Computed values

Formula; Case; Functional; Remark; Result
aqueous conversion of [TaO(C6H8N3O2)(OH)2] (distorted octahedral, singlet, ligand bound by 1 amine N, 1 carboxyl O and 1 ring N, protonated at ring N) to [TaO(C6H8N3O2)(OH)2(H2O)] (octahedral, singlet, ligand bound by 1 amine N and 1 carboxyl O, protonated at ring N); "balanced by liquid water; ligand, in any protonation state: L-histidinate"; ωB97M-V/SMD//B3LYP-D4 with no outer waters; not checked against measurements; standard-state Gibbs free energy change (25 °C) 19.6 kJ/mol
reaction Ru(CH2CHCH2)2(cod)* → Ru(cyclo[CCH2CH2CHCHCH2CH2CH])(CH2CHCH2)2* + H* on Ru(0001) precovered with 7.5 O per nm²; 1.59 nm² cell, cod: 1,5-cyclooctadiene; optB88-vdW//rev-vdW-DF2; "the same calculation in rev-vdW-DF2 missed its lab check on clean surfaces' barriers; the barrier may be too high, as the path starts above the reactants' lowest state; any barrier to entering the layer is left out"; transition-state level on the energy profile, with the gas-phase reactant as zero -0.19 eV